Computed values

r2SCAN with hybrid band edges run on interface between a-Hf₀.₅Sc₀.₅O₁.₀₇N₀.₄₆ and GaN (remark: a learned potential made the glass; this method failed a lab check: barrier for electrons) finished: conduction band offset (barrier for electrons) = 1.235 eV
HSE06 run on La in place of W at the interface of WSi2(110) on Si(001), 1.12×10¹⁴ per cm² (remark: another sort of site lies lower; an idealized interface; the same calculation in r2SCAN failed its lab check) finished: Schottky barrier height for electrons = 0.61 eV, p-type Schottky barrier height = 0.54 eV